{"compound": "InP", "space_group": "F-43m", "system": "S on P's site at the perfect screw dislocation, Burgers vector 1/2⟨110⟩, line along ⟨110⟩, core structure: glide set, reconstructed with a double period, one defect per 16.7 Å of line", "method": "r²SCAN", "remark": "not checked against measurements", "core-site defect level (+1/-1) above bulk Ev [eV]": 0.81}
{"compound": "hydroxylated m-HfO₂(1̄11) with 2.3 terminal and 2.3 bridging OH groups per nm²", "system": "band of the skeletal bend at CH bonded to two C and Ru (mixed with the antisymmetric Ru-C stretch of CH bonded to two C and Ru; 2 modes per cell) at the reacting site after the step O-H* + RuCp2 → O-Ru(C5H5)* + CpH, cell area 1.3 nm²", "method": "r2SCAN+rVV10", "remark": "such values missed their lab check in r2SCAN+rVV10; the product may have lower forms", "intensity-weighted band centre (harmonic) [1/cm]": 598, "vibrational wavenumber in the harmonic approximation with hydrogen exchanged for deuterium [1/cm]": 535}
{"compound": "PH3 adsorbed on fluorinated rutile GeO2(110), with 5.6 terminal F and 5.6 bridging F per nm²", "system": "coverage 0.93 per nm², intact", "method": "HSE06-D3//r2SCAN+rVV10", "remark": "not checked against measurements; depends on the slab's thickness", "adsorption energy (negative if bound) [eV]": -0.27}
{"compound": "H₂* → 2 H* on Al-terminated Al₃Ti(110) with 11.4 Cl atoms per nm² preadsorbed", "system": "surface cell area 1.4 nm²", "method": "r2SCAN+rVV10//rev-vdW-DF2", "remark": "not checked against measurements; the surface itself rearranges; an adsorbed state may be short-lived; the layer rearranges into a lower form than its reference; the layer has a lower arrangement that the search missed; may include a further rebuilding of the surface", "reaction energy for separately adsorbed reactants and products [eV]": -0.68}
{"compound": "TiSi₂O₆ with an amorphous structure", "system": "one NO molecule, at one cell's bottleneck, in a ring of 2 Ti, 4 Si and 6 O atoms, centred 1.88 Å from the nearest atom of the undisturbed glass, closest contact N to O 2.46 Å", "method": "r2SCAN on r2SCAN+rVV10 geometries", "remark": "not checked against measurements; a learned potential made the glass; the search can miss sites where the gas takes an electron or reacts; counted from a lower form of the glass", "diffusion activation energy ED (maximum along the most favourable pathway through the glass, measured from the most stable site) [eV]": 1.09}
{"compound": "cyclo[CH(SiI₂)CHCHCHCH] adsorbed on Mo/Si-terminated tetragonal MoSi₂(110)", "method": "rev-vdW-DF2", "remark": "some starts fell apart, so it may be short-lived", "d_Si–C of the adsorbed species [Å]": 1.94, "longest carbon-carbon bond length in the adsorbate [Å]": 1.55}
{"compound": "β-Ga₂O₃", "system": "(Gaᵢ–N_O) defect complex, charge +1, spin 1/2, on the O site with 3 Ga at a mean 1.87 Å, about Cs symmetry, nucleus: O with 4 Ga at 1.89 to 2.18 Å, 3.06 Å from the atom with the most spin", "method": "DD-PBE0 on HSE06 geometries", "remark": "this charge is never the stable one", "isotropic part of the ¹⁷O hyperfine tensor [MHz]": -68.2, "anisotropic ¹⁷O hyperfine coupling constant b (A∥ = a + 2b) [MHz]": -8.94, "quadrupolar coupling constant χ of oxygen-17 [MHz]": -2.57, "site spin magnetisation (Voronoi-cell integration) [electrons]": 0.061}
{"compound": "amorphous HfO2 on amorphous In3GaZn2O8", "system": "Zn atom (bonded to 4 O at 1.86 to 2.02 Å; 2.0 Å from the defect's centre; 1.9 Å into the amorphous In3GaZn2O8 from the interface) at N on O's site with added H (charge +5; spin moment 1 μB; 1.8 Å into the amorphous In3GaZn2O8 from the interface) in a stack", "method": "r2SCAN ΔSCF on HSE06 geometries", "remark": "atoms' shifts narrowly missed their lab check; one small model of the interface; the mean of any spin-split line; includes a wider rearrangement of the stack; atoms move off their sites", "Zn 2p chemical shift from the average binding energy in the bulk-like region of the amorphous In₃GaZn₂O₈ in the absence of the defect [eV]": 0.94}
{"compound": "NH₃* dissociation into NH₂* + H* on the Mo(110) surface at an acac coverage of 1.7 nm⁻²", "system": "1.75 nm² cell, acac: acetylacetonate", "method": "rev-vdW-DF2", "remark": "the search may have missed a lower arrangement of the layer", "length of the breaking N-H bond in the transition state [Å]": 1.37, "rigid-slab imaginary frequency at the first-order saddle point, given as a positive number [1/cm]": 1293, "q_ads(TS), net Bader charge [e]": -0.31, "ZPE correction to the forward barrier [eV]": -0.19}
{"compound": "reaction Ti(N(CH3)2)4* → Ti(CH3NCH2)(N(CH3)2)3* + H* on Si-terminated C54-TiSi2(111) precovered with 8.8 Si per nm²", "system": "surface cell area 1.82 nm²", "method": "RPBE//rev-vdW-DF2", "remark": "the search may have missed a lower arrangement of the layer", "transition-state energy relative to the gas-phase reactant [eV]": 1.39}
{"compound": "IrAl(001)/PbZr₀.₅Ti₀.₅O₃(001)/IrAl(001) capacitor (P4mm film, Ir-terminated electrodes) under short-circuit boundary conditions", "system": "17 cation planes thick, ending in (Zr,Ti)O2, ordered alloy, CsCl-type IrAl strained to fit the film, abrupt single-domain model, at the interface that the polarization points toward", "method": "r2SCAN+rVV10", "remark": "not checked against measurements; the electrode is strained by up to 5.7%", "interface distance d from the film's terminal cations to the electrode's first atomic layer [Å]": 1.88, "buckling of the interfacial electrode plane [Å]": 0.00, "areal charge density σ of the nearer electrode half from Bader analysis [e/nm²]": -1.29, "average atoms-in-molecules (AIM) charge q(O) of the film's outermost oxygen [e]": -1.22, "height of the film's outermost O atom relative to its last cation plane [Å]": -0.32}
{"compound": "In-Ga-O in the amorphous phase (In:Ga at. ratio 2:1)", "system": "O atom (bonded to 1 In and 2 Ga; 3.96 Å from the defect) at interstitial H (charge +1; as a hydroxyl; nearest metals Ga at 2.4 Å, In at 2.6 Å, Ga at 2.7 Å, In at 2.7 Å and Ga at 2.8 Å)", "method": "r²SCAN", "remark": "not checked against measurements; a learned potential made the glass; without the cell's charged background, about 0.2 eV higher per unit of positive charge; with the core hole its sign may differ", "initial-state ΔBE(O 1s) vs. the O mean in the defect-free film [eV]": -0.08, "initial-state O 1s core-level shift (CLS) from the same atom's binding energy in the pristine structure [eV]": 0.01}